Calculated properties

Li2NiCoO4 (P-1) / r2SCAN+U / energy above competing phases: 7 meV/atom
SrCa2SnTe4 (Fmm2) / r2SCAN / energy above competing phases: 26 meV/atom
Zn24Be7PtTe32 (C2) / HSEsol / energy above competing phases: 48 meV/atom
Ca3Cd2O5 (Immm) / r2SCAN+rVV10 / energy above competing phases: 0 meV/atom
KNbTeO6 (Ima2) / r2SCAN / energy above competing phases: -65 meV/atom
Zr3Pb2C2 (R-3m) / r2SCAN (remark: with spin-orbit coupling) / energy above competing phases: 81 meV/atom
CuSc23Se24S24 (P1) / r2SCAN / energy above competing phases: 87 meV/atom
WMoO6 (P21/m) / r2SCAN+rVV10 / energy above competing phases: 50 meV/atom
Lu3GeV7WO24 (P1) / HSE06 / energy above competing phases: 73 meV/atom
Y2CoIn (P4/mmm) / r2SCAN / energy above competing phases: 25 meV/atom / states at Fermi level: 0.45 per eV per atom
NaLiHfZr3N6 (P3_112) / PBEsol / energy above competing phases: 47 meV/atom
CsK6Lu7Hf5O24 (C2/m) / r2SCAN / energy above competing phases: 63 meV/atom
Cs2HgCd2Te4 (Ibam) / r2SCAN+rVV10 / energy above competing phases: 3 meV/atom
Co2CrGe Heusler alloy / r2SCAN / energy above competing phases: -3 meV/atom / states at Fermi level: 0.49 per eV per atom
LiAs3O8 (C2/c) / r2SCAN+rVV10 / energy above competing phases: 35 meV/atom
CdZnIn4Se4S4 (F-43m) / r2SCAN+rVV10 / energy above competing phases: 10 meV/atom
Na5SrGeSb5(PO4)12 (P2/m) / r2SCAN / energy above competing phases: 8 meV/atom
Ga7TcSi8O28 (P1) / r2SCAN / energy above competing phases: 70 meV/atom
Cd(NH3)2F2 (C2/m) / r2SCAN+D4 / energy above competing phases: 7 meV/atom
RbHf5N6 (P-3m1) / r2SCAN / energy above competing phases: 35 meV/atom / states at Fermi level: 0.22 per eV per atom
SrLa3Cr2Ru2O12 (P1) / r2SCAN / energy above competing phases: 25 meV/atom / states at Fermi level: 0.32 per eV per atom
La3Zn3HfTaO12 (Ia-3) / r2SCAN / energy above competing phases: -17 meV/atom
Mg3Sb2As2O6F6 (Fmm2) / r2SCAN+rVV10 / energy above competing phases: 41 meV/atom
LaBiAl2O6 (Cmc2_1) / r2SCAN / energy above competing phases: 40 meV/atom
rhenium diboride (R-3m) / r2SCAN / energy above competing phases: 80 meV/atom
Sc2HfN (P3m1) / r2SCAN / energy above competing phases: 22 meV/atom / states at Fermi level: 0.43 per eV per atom
BaSrGeSi3 (Pnma) / r2SCAN / energy above competing phases: 14 meV/atom / cohesive energy: 4.09 eV/atom
Ir3Sb3Te8 (Cmcm) / r2SCAN / energy above competing phases: 82 meV/atom / states at Fermi level: 0.22 per eV per atom
CmN (Fm-3m) / r2SCAN / energy above competing phases: -272 meV/atom / states at Fermi level: 0.10 per eV per atom
Ca2FeScO6 (P2_1/c) / r2SCAN+U / energy above competing phases: 25 meV/atom
Ta3Te2 (I4/mmm) / r2SCAN+rVV10 / energy above competing phases: 16 meV/atom / states at Fermi level: 0.45 per eV per atom
BiGa(BO3)2 (R-3) / HSE06 (remark: with spin-orbit coupling) / energy above competing phases: 33 meV/atom